Relaxed structures from a DFT study of these cases:
- AlCl3 adsorbed on a full inhibitor layer of butanethiol (bound by BuSH → C4H9S* + ½ H2; 6.1 per nm²) on bare W(110)
- the reaction AlCl3 → AlCl2* + Cl* at a full inhibitor layer of butanethiol (bound by BuSH → C4H9S* + ½ H2; 6.1 per nm²) on bare W(110)
- the reaction [C4H9S]* + AlCl3 → Cl* + [C4H9S]AlCl2* at a full inhibitor layer of butanethiol (bound by BuSH → C4H9S* + ½ H2; 6.1 per nm²) on bare W(110)
- AlCl3 adsorbed on a full inhibitor layer of butanethiol (bound by BuSH → C4H9S* + ½ H2; 6.1 per nm²), less one molecule per cell, on bare W(110)
- the reaction [C4H9S]* + AlCl3 → Cl* + [C4H9S]AlCl2* at a full inhibitor layer of butanethiol (bound by BuSH → C4H9S* + ½ H2; 6.1 per nm²), less one molecule per cell, on bare W(110)
- the reaction AlCl3 → AlCl2* + Cl* at a full inhibitor layer of butanethiol (bound by BuSH → C4H9S* + ½ H2; 6.1 per nm²), less one molecule per cell, on bare W(110)
- the reaction AlCl3 → AlCl3* (between the inhibitors) at a full inhibitor layer of butanethiol (bound by BuSH → C4H9S* + ½ H2; 6.1 per nm²), less one molecule per cell, on bare W(110)

They can include metastable forms and reference structures, such as a clean host or a free molecule. Learned potentials proposed many of the starting structures, and made any amorphous part.

A slab (AlC36Cl3H81S9W84), relaxed in r2SCAN+rVV10 with the first 42 atoms held:
214
Lattice="12.9382 0 0 -5.9863 11.47 0 0 0 30" pbc="T T F"
W 3.862 0.273 6
W 11.586 0.819 6
W 6.373 1.365 6
W 1.159 1.912 6
W 8.883 2.458 6
W 3.669 3.004 6
W -1.545 3.55 6
W 6.179 4.096 6
W 0.965 4.643 6
W 8.69 5.189 6
W 3.476 5.735 6
W -1.738 6.281 6
W 5.986 6.827 6
W 0.772 7.374 6
W 8.497 7.92 6
W 3.283 8.466 6
W -1.931 9.012 6
W 5.793 9.558 6
W 0.579 10.104 6
W -4.635 10.651 6
W 3.09 11.197 6
W 0 0 8.235
W 7.724 0.546 8.235
W 2.51 1.092 8.235
W 10.235 1.639 8.235
W 5.021 2.185 8.235
W -0.193 2.731 8.235
W 7.531 3.277 8.235
W 2.317 3.823 8.235
W 10.042 4.37 8.235
W 4.828 4.916 8.235
W -0.386 5.462 8.235
W 7.338 6.008 8.235
W 2.124 6.554 8.235
W -3.09 7.101 8.235
W 4.635 7.647 8.235
W -0.579 8.193 8.235
W 7.145 8.739 8.235
W 1.931 9.285 8.235
W -3.283 9.832 8.235
W 4.441 10.378 8.235
W -0.772 10.924 8.235
W 8.878 2.466 10.449
W 3.684 2.997 10.444
W -4.624 10.651 10.446
W 3.858 0.275 10.45
W 11.588 0.819 10.484
W 6.383 1.354 10.453
W 1.164 1.912 10.494
W -1.545 3.557 10.499
W 6.171 4.102 10.458
W 0.972 4.639 10.492
W 8.692 5.186 10.458
W 3.472 5.74 10.504
W -1.75 6.287 10.453
W 5.988 6.83 10.477
W 0.752 7.362 10.484
W 8.489 7.92 10.455
W 3.276 8.449 10.473
W -1.925 9.011 10.452
W 5.792 9.562 10.495
W 0.577 10.098 10.465
W 3.103 11.205 10.49
W 7.713 0.551 12.619
W 2.516 1.098 12.622
W 5.018 2.167 12.638
W -0.205 2.709 12.612
W 7.524 3.266 12.63
W 10.038 4.367 12.629
W 4.851 4.898 12.627
W -3.098 7.097 12.624
W -0.593 8.204 12.635
W 7.159 8.744 12.614
W -3.278 9.821 12.631
W 4.39 10.29 12.629
W -0.789 10.926 12.644
W 2.349 3.784 12.737
W 7.339 5.995 12.658
W 2.118 6.604 12.678
W 1.886 9.289 12.666
W 10.2 1.637 12.77
W -0.428 5.481 12.776
W 4.638 7.612 12.8
W -5.966 11.436 12.757
S 11.244 0.232 14.439
S 0.671 4.108 14.448
S 9.055 3.06 14.524
S -1.567 6.875 14.523
S 6.585 7.36 14.537
S 0.798 10.631 14.484
S -4.155 11.09 14.515
S 4.247 3.436 14.557
S 3.337 6.803 14.756
H 3.692 0.586 15.712
H 6.918 1.237 15.724
H 2.488 8.897 15.699
H 6.248 3.996 15.773
H 9.087 5.112 15.793
H 8.479 8.129 15.816
H -1.408 8.92 15.793
C 7.287 0.231 15.946
H 8.38 0.247 15.94
H 10.632 4.25 15.935
H 0.076 7.957 15.94
C 2.628 0.522 15.956
H 2.215 1.535 15.963
C 5.19 4.134 16.018
C 9.545 4.137 15.985
H 4.963 5.202 16.035
C -1.017 7.916 15.985
C 3.221 8.155 16.021
C 7.403 8.158 16.012
H 4.206 8.633 16.014
H 7.081 9.203 16.006
C 11.667 0.848 16.144
H -0.187 0.968 16.118
H 11.209 1.837 16.187
C 1.061 4.698 16.173
H 2.15 4.775 16.183
H 0.649 5.707 16.202
H 0.938 2.825 17.227
H 7.355 6.398 17.243
H -2.63 7.278 17.25
H -3.181 10.237 17.18
H 5.679 10.439 17.196
H -0.362 11.14 17.179
C 0.734 11.135 17.233
C -3.628 11.237 17.243
H 4.147 11.286 17.246
H 5.11 2.399 17.283
H 3.669 3.393 17.34
C 4.765 3.44 17.297
H 7.988 3.394 17.258
C 9.078 3.508 17.283
H -0.549 3.753 17.254
C 0.542 3.844 17.306
C -1.534 7.323 17.281
H 5.905 7.374 17.333
C 7 7.436 17.282
H 1.023 10.082 17.327
C 5.231 11.435 17.287
H 9.478 2.49 17.37
H -1.197 6.284 17.375
H 1.845 7.294 17.442
C 2.908 7.556 17.384
H -4.707 11.077 17.362
H 3.452 6.609 17.498
H 3.979 0.661 18.344
H 6.86 1.477 18.391
H 9.053 5.323 18.444
H -1.427 9.152 18.408
H 2.778 9.438 18.434
C 7.185 0.434 18.468
C 2.903 0.506 18.459
H 8.281 0.47 18.475
H 2.458 1.505 18.514
C 5.277 4.147 18.55
H 6.368 4.236 18.5
C 9.486 4.318 18.511
H 10.572 4.465 18.501
C -1.082 8.116 18.504
C 7.521 8.118 18.543
H 0.013 8.175 18.508
H 8.615 8.174 18.502
C 3.277 8.47 18.547
H 4.35 8.684 18.499
C 11.607 0.6 18.623
C 0.951 4.456 18.647
H 4.9 5.176 18.555
H 7.171 9.157 18.557
H -0.242 0.731 18.651
H 11.194 1.614 18.665
H 2.043 4.553 18.675
H 0.565 5.481 18.703
H 0.865 2.639 19.835
C 4.872 3.442 19.838
C 9.073 3.659 19.821
H 7.437 6.377 19.839
C 7.08 7.411 19.818
C -1.567 7.518 19.819
H -2.918 10.222 19.756
C -3.349 11.224 19.759
H 4.078 11.157 19.848
H -0.392 11.254 19.798
C 0.7 11.295 19.772
C 5.164 11.28 19.842
H 5.269 2.424 19.878
H 9.531 2.671 19.927
H 3.782 3.374 19.923
H 7.99 3.52 19.873
H -0.619 3.582 19.87
C 0.471 3.658 19.85
H -1.19 6.499 19.948
H 5.989 7.381 19.888
H -2.658 7.467 19.858
C 2.932 7.861 19.899
H 1.065 10.271 19.894
H 5.605 10.28 19.859
H 3.429 6.895 20.031
H 1.856 7.687 19.991
H -4.42 11.143 19.967
H 3.152 0.338 20.552
H 7.013 0.403 20.638
H 5.237 3.972 20.72
H 9.373 4.259 20.683
H 7.459 7.913 20.71
H -1.233 8.107 20.676
H 3.237 8.509 20.724
H 11.437 0.315 20.766
H 0.791 4.117 20.787
Al -3.436 11.42 22.486
Cl 0.859 1.16 22.585
Cl -3.66 9.356 22.633
Cl 4.405 0.795 22.921

A slab (AlC36Cl3H81S9W84), relaxed in r2SCAN+rVV10 with the first 42 atoms held:
214
Lattice="12.9382 0 0 -5.9863 11.47 0 0 0 30" pbc="T T F"
W 3.862 0.273 6
W 11.586 0.819 6
W 6.373 1.365 6
W 1.159 1.912 6
W 8.883 2.458 6
W 3.669 3.004 6
W -1.545 3.55 6
W 6.179 4.096 6
W 0.965 4.643 6
W 8.69 5.189 6
W 3.476 5.735 6
W -1.738 6.281 6
W 5.986 6.827 6
W 0.772 7.374 6
W 8.497 7.92 6
W 3.283 8.466 6
W -1.931 9.012 6
W 5.793 9.558 6
W 0.579 10.104 6
W -4.635 10.651 6
W 3.09 11.197 6
W 0 0 8.235
W 7.724 0.546 8.235
W 2.51 1.092 8.235
W 10.235 1.639 8.235
W 5.021 2.185 8.235
W -0.193 2.731 8.235
W 7.531 3.277 8.235
W 2.317 3.823 8.235
W 10.042 4.37 8.235
W 4.828 4.916 8.235
W -0.386 5.462 8.235
W 7.338 6.008 8.235
W 2.124 6.554 8.235
W -3.09 7.101 8.235
W 4.635 7.647 8.235
W -0.579 8.193 8.235
W 7.145 8.739 8.235
W 1.931 9.285 8.235
W -3.283 9.832 8.235
W 4.441 10.378 8.235
W -0.772 10.924 8.235
W 3.859 0.274 10.449
W 6.379 1.354 10.447
W 8.873 2.468 10.442
W -4.625 10.647 10.448
W 11.583 0.827 10.49
W 1.161 1.891 10.479
W 3.665 3 10.464
W -1.535 3.552 10.503
W 6.163 4.1 10.455
W 0.963 4.63 10.48
W 8.695 5.183 10.461
W 3.471 5.755 10.49
W -1.739 6.282 10.481
W 5.987 6.834 10.478
W 0.758 7.361 10.476
W 8.492 7.915 10.458
W 3.278 8.456 10.474
W -1.928 9.007 10.451
W 5.792 9.564 10.494
W 0.582 10.099 10.462
W 3.102 11.205 10.485
W 7.72 0.554 12.616
W 2.517 1.092 12.637
W 5.02 2.167 12.644
W 7.522 3.257 12.634
W 2.342 3.798 12.645
W 10.016 4.372 12.629
W 4.85 4.894 12.62
W -0.581 8.21 12.617
W 7.154 8.742 12.619
W -3.28 9.822 12.623
W 4.395 10.298 12.635
W -0.788 10.929 12.642
W 10.198 1.642 12.723
W -0.141 2.752 12.676
W 7.328 5.996 12.657
W 2.092 6.558 12.665
W -3.096 7.092 12.651
W 1.892 9.297 12.664
W -0.401 5.453 12.806
W 4.627 7.621 12.802
W -5.959 11.447 12.752
S 11.231 0.264 14.418
S 4.136 3.432 14.512
S -1.514 7.014 14.521
S 6.567 7.355 14.53
S 0.796 10.66 14.48
S -4.194 11.069 14.509
S 9.005 3.155 14.557
S 3.302 6.793 14.743
S -0.523 3.895 14.762
H 6.86 1.272 15.704
H 1.734 4.051 15.711
H 2.4 8.878 15.664
H 3.582 0.629 15.759
H 6.11 3.977 15.761
H 8.485 5.144 15.806
C 7.232 0.272 15.948
H 8.44 7.979 15.901
H -1.547 9.022 15.852
H 8.325 0.302 15.972
C 2.512 0.532 15.967
H 2.063 1.53 15.955
C 5.051 4.094 16.008
C 9.181 4.325 16.012
C 0.74 4.364 16.036
H 10.204 4.705 15.975
C -1.076 8.047 16.012
C 3.132 8.142 16.004
C 7.362 8.114 16.038
H 0.009 8.174 15.975
H 4.109 8.633 16.031
H 7.14 9.184 16.001
H 4.807 5.158 16.054
H 0.731 5.458 16.059
C 11.586 0.812 16.156
H -0.272 0.962 16.161
H 11.109 1.792 16.218
H 5.01 2.336 17.247
H -3.305 10.25 17.203
H 5.643 10.382 17.181
H -0.444 11.205 17.156
C 0.651 11.18 17.223
H 4.076 11.167 17.199
H 3.543 3.294 17.304
H 7.844 3.275 17.326
C 4.637 3.367 17.271
C 8.892 3.597 17.309
H -1.101 6.361 17.34
H 7.029 6.375 17.254
H -2.621 7.224 17.261
C -1.534 7.367 17.287
C 2.778 7.524 17.347
H 5.736 7.55 17.321
C 6.828 7.453 17.294
H 0.919 10.122 17.313
C -3.758 11.248 17.252
C 5.152 11.359 17.267
H 0.568 2.707 17.405
H 9.486 2.676 17.354
C 0.34 3.78 17.383
H 1.719 7.238 17.354
H -4.837 11.086 17.356
H -0.75 3.85 17.501
H 3.334 6.585 17.47
H 3.835 0.654 18.388
H 6.793 1.508 18.4
H 2.553 9.381 18.426
C 2.752 0.534 18.467
C 7.102 0.459 18.47
H 8.199 0.479 18.488
H 2.334 1.546 18.477
C 5.127 4.078 18.531
H 6.217 4.18 18.491
H 2.092 4.445 18.461
C 9.202 4.449 18.537
H 10.256 4.747 18.507
H 4.736 5.102 18.532
H 8.63 5.382 18.486
H 8.511 7.933 18.548
C -1.14 8.154 18.534
H -0.055 8.312 18.527
C 3.085 8.43 18.533
H 4.15 8.686 18.512
H -1.581 9.157 18.483
C 11.473 0.532 18.617
C 1.002 4.467 18.574
H 0.728 5.527 18.569
C 7.42 8.039 18.572
H 7.226 9.119 18.598
H 12.55 0.733 18.654
H 10.995 1.517 18.665
C 4.719 3.373 19.819
C 8.907 3.73 19.847
H 7.044 6.307 19.825
C 6.86 7.384 19.829
C -1.546 7.465 19.83
H 5.567 10.198 19.831
H -3.16 10.299 19.836
H 3.997 10.998 19.838
C 5.075 11.174 19.826
C -3.579 11.307 19.78
H -0.502 11.289 19.774
C 0.591 11.318 19.762
H 5.125 2.358 19.863
H 9.495 2.812 19.933
H 3.631 3.298 19.901
H 7.853 3.448 19.918
C 0.597 3.84 19.901
H -1.084 6.478 19.909
H -2.63 7.321 19.882
H 5.778 7.529 19.894
H 1.667 7.578 19.943
C 2.738 7.788 19.869
H 0.938 10.289 19.886
H -4.659 11.249 19.931
H 0.897 2.789 19.953
H -0.489 3.872 20.032
H 3.264 6.836 19.992
H 6.901 0.416 20.637
H 2.862 0.464 20.574
H 5.078 3.909 20.7
H 1.053 4.352 20.75
H 9.142 4.358 20.709
H 7.307 7.799 20.733
H -1.244 8.046 20.704
H 3.01 8.43 20.709
H 11.328 0.21 20.756
Al -3.539 11.313 22.53
Cl -5.21 10.076 22.601
Cl -1.647 10.471 22.746
Cl 2.195 1.88 22.885

A slab (C36H81S9W84), relaxed in r2SCAN+rVV10 with the first 42 atoms held:
210
Lattice="12.9382 0 0 -5.9863 11.47 0 0 0 27.5" pbc="T T F"
W 3.862 0.273 6
W 11.586 0.819 6
W 6.373 1.365 6
W 1.159 1.912 6
W 8.883 2.458 6
W 3.669 3.004 6
W -1.545 3.55 6
W 6.179 4.096 6
W 0.965 4.643 6
W 8.69 5.189 6
W 3.476 5.735 6
W -1.738 6.281 6
W 5.986 6.827 6
W 0.772 7.374 6
W 8.497 7.92 6
W 3.283 8.466 6
W -1.931 9.012 6
W 5.793 9.558 6
W 0.579 10.104 6
W -4.635 10.651 6
W 3.09 11.197 6
W 0 0 8.235
W 7.724 0.546 8.235
W 2.51 1.092 8.235
W 10.235 1.639 8.235
W 5.021 2.185 8.235
W -0.193 2.731 8.235
W 7.531 3.277 8.235
W 2.317 3.823 8.235
W 10.042 4.37 8.235
W 4.828 4.916 8.235
W -0.386 5.462 8.235
W 7.338 6.008 8.235
W 2.124 6.554 8.235
W -3.09 7.101 8.235
W 4.635 7.647 8.235
W -0.579 8.193 8.235
W 7.145 8.739 8.235
W 1.931 9.285 8.235
W -3.283 9.832 8.235
W 4.441 10.378 8.235
W -0.772 10.924 8.235
W 3.859 0.273 10.449
W 6.378 1.354 10.447
W 8.873 2.468 10.442
W -4.623 10.647 10.45
W 11.584 0.826 10.49
W 1.16 1.89 10.479
W 3.665 3 10.463
W -1.534 3.552 10.504
W 6.163 4.1 10.454
W 0.962 4.63 10.481
W 8.694 5.183 10.461
W 3.471 5.754 10.488
W -1.739 6.282 10.481
W 5.987 6.834 10.478
W 0.757 7.36 10.475
W 8.492 7.915 10.458
W 3.277 8.456 10.474
W -1.929 9.007 10.452
W 5.792 9.564 10.495
W 0.582 10.099 10.463
W 3.102 11.205 10.485
W 7.722 0.555 12.614
W 2.521 1.093 12.637
W 5.019 2.166 12.644
W 7.522 3.256 12.634
W 2.342 3.797 12.645
W 10.015 4.371 12.629
W 4.85 4.896 12.617
W -3.095 7.091 12.649
W -0.58 8.21 12.615
W 7.153 8.739 12.618
W -3.281 9.823 12.626
W 4.398 10.3 12.637
W -0.787 10.927 12.644
W 10.198 1.641 12.721
W -0.143 2.749 12.68
W 7.327 5.994 12.655
W 2.092 6.559 12.665
W 1.893 9.295 12.663
W -0.4 5.449 12.805
W 4.627 7.62 12.801
W -5.954 11.44 12.756
S 11.236 0.27 14.419
S 4.141 3.438 14.509
S -1.514 7.014 14.52
S 6.565 7.35 14.533
S 0.799 10.666 14.48
S -4.181 11.088 14.513
S 9.003 3.156 14.558
S 3.3 6.793 14.743
S -0.518 3.896 14.766
H 6.845 1.276 15.706
H 1.74 4.039 15.718
H 6.123 3.975 15.747
H 2.4 8.88 15.663
H 3.577 0.644 15.787
H 8.485 5.149 15.806
C 7.224 0.279 15.95
H 8.441 7.997 15.891
H -1.546 9.024 15.85
H 8.316 0.317 15.976
C 2.507 0.54 15.991
H 2.053 1.536 15.978
C 5.065 4.103 15.997
C 9.178 4.327 16.012
C 0.747 4.357 16.042
H 10.203 4.704 15.976
H 4.83 5.169 16.036
C -1.075 8.049 16.009
C 3.129 8.142 16.003
C 7.363 8.126 16.03
H 0.01 8.177 15.973
H 4.108 8.63 16.035
H 7.135 9.194 15.986
H 0.744 5.451 16.064
C 11.582 0.813 16.158
H -0.276 0.96 16.172
H 11.106 1.793 16.222
H -3.316 10.248 17.21
H 5.631 10.38 17.173
H -0.45 11.202 17.161
C 0.646 11.181 17.224
H 4.063 11.164 17.182
H 5.021 2.357 17.254
H 3.556 3.314 17.301
H 7.838 3.284 17.329
C 4.65 3.388 17.266
C 8.886 3.601 17.309
H -1.098 6.362 17.335
H 7.042 6.396 17.262
H -2.62 7.223 17.254
C -1.533 7.367 17.283
C 2.77 7.521 17.345
C 6.837 7.473 17.294
H 5.745 7.566 17.324
H 0.919 10.123 17.312
C -3.767 11.247 17.27
C 5.138 11.355 17.261
H 0.571 2.704 17.415
H 9.476 2.676 17.353
C 0.344 3.776 17.39
H 1.71 7.242 17.351
H -4.847 11.081 17.365
H -0.747 3.849 17.506
H 3.321 6.58 17.465
H 3.812 0.644 18.427
H 6.781 1.506 18.407
H 2.551 9.376 18.428
C 2.729 0.503 18.511
C 7.098 0.459 18.471
H 8.194 0.486 18.484
H 2.303 1.513 18.536
C 5.14 4.112 18.518
H 6.23 4.221 18.473
H 2.096 4.439 18.468
C 9.203 4.45 18.537
H 10.26 4.739 18.507
H 4.743 5.134 18.513
H 8.639 5.387 18.488
H 8.525 7.974 18.532
C -1.146 8.155 18.531
H -0.061 8.312 18.53
C 3.082 8.424 18.531
H 4.147 8.679 18.507
H -1.588 9.157 18.479
C 11.448 0.519 18.616
C 1.006 4.465 18.579
H 0.735 5.526 18.571
C 7.434 8.079 18.56
H 7.242 9.158 18.568
H 12.526 0.711 18.67
H 10.974 1.507 18.664
C 4.743 3.412 19.811
C 8.904 3.732 19.847
C 6.881 7.448 19.831
C -1.562 7.466 19.823
H -3.167 10.233 19.809
H 5.52 10.178 19.815
H 3.951 10.981 19.808
C -3.587 11.242 19.805
C 5.03 11.155 19.814
H -0.496 11.281 19.783
C 0.597 11.31 19.765
H 5.153 2.4 19.856
H 9.483 2.808 19.929
H 3.656 3.327 19.893
H 7.847 3.459 19.918
C 0.599 3.841 19.907
H 7.081 6.373 19.859
H -1.093 6.482 19.91
H -2.644 7.315 19.862
H 1.669 7.567 19.943
H 5.797 7.578 19.892
C 2.74 7.779 19.868
H 0.951 10.282 19.877
H -4.667 11.145 19.94
H 0.902 2.791 19.961
H -0.488 3.872 20.034
H 3.267 6.827 19.987
H 6.917 0.406 20.637
H 2.796 0.301 20.674
H 5.102 3.957 20.687
H 9.146 4.355 20.711
H 7.322 7.893 20.726
H -1.274 8.051 20.7
H 3.013 8.421 20.708
H 11.269 0.185 20.751
H 1.05 4.363 20.754

A slab (C36H81S9W84), relaxed in r2SCAN+rVV10 with the first 42 atoms held:
210
Lattice="12.9382 0 0 -5.9863 11.47 0 0 0 27.5" pbc="T T F"
W 3.862 0.273 6
W 11.586 0.819 6
W 6.373 1.365 6
W 1.159 1.912 6
W 8.883 2.458 6
W 3.669 3.004 6
W -1.545 3.55 6
W 6.179 4.096 6
W 0.965 4.643 6
W 8.69 5.189 6
W 3.476 5.735 6
W -1.738 6.281 6
W 5.986 6.827 6
W 0.772 7.374 6
W 8.497 7.92 6
W 3.283 8.466 6
W -1.931 9.012 6
W 5.793 9.558 6
W 0.579 10.104 6
W -4.635 10.651 6
W 3.09 11.197 6
W 0 0 8.235
W 7.724 0.546 8.235
W 2.51 1.092 8.235
W 10.235 1.639 8.235
W 5.021 2.185 8.235
W -0.193 2.731 8.235
W 7.531 3.277 8.235
W 2.317 3.823 8.235
W 10.042 4.37 8.235
W 4.828 4.916 8.235
W -0.386 5.462 8.235
W 7.338 6.008 8.235
W 2.124 6.554 8.235
W -3.09 7.101 8.235
W 4.635 7.647 8.235
W -0.579 8.193 8.235
W 7.145 8.739 8.235
W 1.931 9.285 8.235
W -3.283 9.832 8.235
W 4.441 10.378 8.235
W -0.772 10.924 8.235
W 3.858 0.275 10.449
W 8.877 2.466 10.449
W 3.684 2.997 10.444
W -4.624 10.651 10.446
W 11.589 0.819 10.484
W 6.382 1.353 10.453
W 1.164 1.912 10.494
W -1.545 3.557 10.5
W 6.17 4.102 10.458
W 0.972 4.639 10.492
W 8.691 5.185 10.457
W 3.471 5.739 10.505
W -1.75 6.287 10.452
W 5.988 6.83 10.477
W 0.752 7.361 10.485
W 8.489 7.92 10.454
W 3.276 8.45 10.474
W -1.925 9.01 10.453
W 5.793 9.563 10.496
W 0.578 10.098 10.465
W 3.104 11.205 10.491
W 7.713 0.55 12.619
W 2.519 1.101 12.621
W 5.019 2.167 12.638
W -0.204 2.711 12.613
W 7.522 3.266 12.628
W 10.037 4.369 12.627
W 4.85 4.899 12.625
W -3.1 7.096 12.623
W -0.594 8.202 12.635
W 7.159 8.744 12.614
W -3.278 9.822 12.632
W 4.392 10.293 12.63
W -0.789 10.925 12.643
W 2.348 3.783 12.738
W 7.338 5.995 12.658
W 2.117 6.604 12.678
W 1.887 9.289 12.665
W 10.195 1.637 12.769
W -0.429 5.479 12.779
W 4.636 7.613 12.799
W -5.961 11.433 12.758
S 11.254 0.245 14.438
S 9.055 3.063 14.519
S 0.674 4.111 14.455
S -1.569 6.876 14.52
S 6.587 7.361 14.54
S 0.796 10.632 14.483
S -4.136 11.106 14.517
S 4.249 3.436 14.558
S 3.337 6.806 14.756
H 3.706 0.587 15.73
H 6.908 1.232 15.732
H 2.476 8.896 15.702
H 6.259 3.994 15.758
H 9.083 5.101 15.809
H 8.488 8.14 15.805
H -1.412 8.911 15.808
H 10.63 4.243 15.942
C 7.272 0.224 15.954
H 8.366 0.236 15.958
C 2.641 0.519 15.973
H 2.228 1.532 15.983
C 5.204 4.142 16.007
C 9.544 4.125 15.99
H 4.986 5.213 16.015
C -1.023 7.905 15.992
H 0.069 7.943 15.953
C 3.22 8.163 16.019
C 7.413 8.167 16.006
H 4.2 8.651 15.999
H 7.088 9.211 15.998
C 11.683 0.868 16.137
H -0.169 0.973 16.111
H 11.238 1.863 16.174
C 1.067 4.699 16.18
H 2.156 4.774 16.189
H 0.657 5.709 16.212
H 0.947 2.828 17.238
H 7.38 6.414 17.246
H -2.643 7.262 17.244
H -3.156 10.237 17.198
H 5.672 10.465 17.197
H -0.389 11.141 17.177
C 0.707 11.125 17.234
H 4.151 11.333 17.249
H 5.109 2.42 17.291
H 7.987 3.359 17.25
C 4.781 3.466 17.296
C 9.076 3.479 17.28
H -0.543 3.753 17.261
C 0.548 3.845 17.314
C -1.548 7.298 17.279
H 5.924 7.38 17.335
C 7.018 7.449 17.281
H 0.987 10.069 17.323
C -3.62 11.23 17.256
C 5.238 11.467 17.285
H 9.482 2.462 17.355
H 3.685 3.433 17.35
H -1.219 6.255 17.357
C 2.927 7.566 17.386
H -4.697 11.049 17.353
H 3.485 6.627 17.499
H 1.868 7.289 17.454
H 3.945 0.658 18.414
H 6.842 1.458 18.404
H -1.433 9.106 18.443
H 2.777 9.451 18.428
C 7.161 0.412 18.474
H 8.257 0.44 18.483
C 2.866 0.496 18.496
H 2.421 1.498 18.521
C 5.316 4.182 18.533
H 6.407 4.253 18.473
C 9.477 4.277 18.518
H 10.562 4.429 18.511
H 4.955 5.218 18.527
H 9.04 5.281 18.459
C -1.094 8.067 18.517
H 0.002 8.115 18.526
C 7.54 8.145 18.533
H 8.633 8.217 18.483
C 3.292 8.491 18.541
H 4.362 8.72 18.484
H 7.18 9.18 18.543
C 11.632 0.635 18.613
H -0.217 0.749 18.632
H 11.23 1.654 18.652
C 0.954 4.462 18.654
H 2.045 4.558 18.684
H 0.568 5.487 18.703
C 4.909 3.502 19.834
C 9.062 3.602 19.82
H 7.485 6.413 19.844
H -2.683 7.409 19.846
C -1.59 7.446 19.817
C 7.12 7.444 19.818
H -2.987 10.234 19.8
C -3.439 11.229 19.791
H -0.423 11.243 19.802
C 0.67 11.267 19.773
C 5.188 11.328 19.84
H 5.284 2.476 19.878
H 9.522 2.614 19.913
H 0.873 2.658 19.862
H 3.82 3.454 19.927
H 7.98 3.461 19.868
H -0.621 3.591 19.871
C 0.469 3.673 19.862
H -1.228 6.42 19.926
H 6.03 7.406 19.902
C 2.967 7.883 19.899
H 1.02 10.237 19.881
H 5.614 10.322 19.856
H -4.518 11.096 19.913
H 4.1 11.222 19.857
H 3.482 6.926 20.031
H 1.895 7.689 19.998
H 7.001 0.36 20.643
H 2.918 0.303 20.662
H 5.295 4.037 20.704
H 9.362 4.192 20.688
H -1.252 8.015 20.685
H 7.505 7.958 20.702
H 3.266 8.54 20.719
H 11.476 0.363 20.759
H 0.774 4.153 20.794
